HfZrN2 (P-6m2) by DFT (PBEsol) → formation energy -1.9 eV per atom
Cd4S3Se (Amm2) by RPBE (remark: doubtful: it includes the strain energy of another functional's geometry) → formation energy -0.6 eV per atom
monoclinic ordered Ga0.5Al1.5BAs3 (Cm) by r2SCAN+rVV10 (remark: doubtful: it includes the strain energy of another functional's geometry) → formation energy -0.2 eV per atom
monoclinic TiVGeSi3 (C2) by MACE-MPA-0 (machine-learned potential) → formation energy -0.4 eV per atom
Ni2B (I4/mcm) by DFT-LDA (remark: doubtful: it includes the strain energy of another functional's geometry) → formation energy -0.4 eV per atom; vs experiment: formation enthalpy = -63.8 kJ/mol (tetragonal, 298 K)
monoclinic Sn3S2Se4 (Cm) by MACE-MPA-0 (machine-learned potential) (remark: doubtful: it includes the strain energy of another functional's geometry) → formation energy -0.3 eV per atom
monoclinic NiVTe4 (P21/m) by PET-OMat-S (machine-learned potential) → formation energy -0.3 eV per atom
HfTiSn2S5Se3 (Pm) by r2SCAN+D3(BJ) → formation energy -1.0 eV per atom
trigonal Eu3Zn6AsP5 (P31m) by DFT (PBEsol) → formation energy -0.8 eV per atom
orthorhombic ordered TlSe0.25S0.75 (Fmm2) by DFT (r2SCAN) → formation energy -0.3 eV per atom
orthorhombic ordered Mg0.5Zn0.5O (Pmn21) by DFT (PBE) (remark: doubtful: it includes the strain energy of another functional's geometry) → formation energy -2.0 eV per atom
tetragonal Li4BaN2 (I41/amd) by DFT (PBEsol) (remark: doubtful: it includes the strain energy of another functional's geometry) → formation energy -0.5 eV per atom
monoclinic InGaAlN3 (P21) by PBEsol+D3 (remark: doubtful: it includes the strain energy of another functional's geometry) → formation energy -0.7 eV per atom
In2Ga3AlSb5As (Cm) by DFT (r2SCAN) → formation energy -0.2 eV per atom
triclinic NbSeSBr2 (P-1), two-dimensional crystal, layer number N = 1 by PBE+D3(BJ) → formation energy -0.9 eV per atom
monoclinic ordered In0.5Ga0.5Se0.75Te0.25 (Pm), two-dimensional crystal, layer number N = 1 by r2SCAN+rVV10 (remark: doubtful: it includes the strain energy of another functional's geometry) → formation energy -0.5 eV per atom
orthorhombic Cd2ZnSeTe2 (Imm2) by DFT (PBEsol) → formation energy -0.4 eV per atom
monoclinic ordered LuGa0.5Al0.5O3 (C2/m) by PBE+D3(BJ) (remark: doubtful: it includes the strain energy of another functional's geometry) → formation energy -3.0 eV per atom
rhombohedral TaNbCN (R3m) by PET-OMat-S (machine-learned potential) → formation energy -0.8 eV per atom
tetragonal TiAu4 (I4/m) by DFT (r2SCAN) → formation energy -0.3 eV per atom
trigonal Pb3C2Ge (P3m1) by DFT (PBEsol) → formation energy 1.2 eV per atom
orthorhombic TiW2ReS8 (Pmm2) by r2SCAN+D3(BJ) → formation energy -1.0 eV per atom
GaAlO3 (R-3c) by DFT-LDA (remark: doubtful: it includes the strain energy of another functional's geometry) → formation energy -2.8 eV per atom
Bi2Sb2Se3Te3 (Cm) by DFT-LDA (remark: doubtful: it includes the strain energy of another functional's geometry) → formation energy -0.2 eV per atom
zircon-type scandium phosphate (I41/amd) by RPBE (remark: doubtful: it includes the strain energy of another functional's geometry) → formation energy -2.6 eV per atom
BaSrSn2O4 (P21) by DFT (PBEsol) → formation energy -2.1 eV per atom
tetragonal Sc2Ga4YAlN8 (I-4m2) by DFT (PBEsol) → formation energy -1.0 eV per atom
orthorhombic ordered Hg0.4Zn0.6Se0.2Te0.8 (Imm2) by PBE+D3 (remark: doubtful: it includes the strain energy of another functional's geometry) → formation energy -0.2 eV per atom
HfTa2C3 (P-3m1) by DFT (PBE) → formation energy -0.8 eV per atom
monoclinic ordered Hf0.5Zr0.5NbO4 (Pm) by MACE-MPA-0 (machine-learned potential) → formation energy -3.0 eV per atom
Pb6S5Se (C2/m) by MACE-MPA-0 (machine-learned potential) → formation energy -0.5 eV per atom
orthorhombic GaAlNP (P2221) by DFT-LDA → formation energy -0.6 eV per atom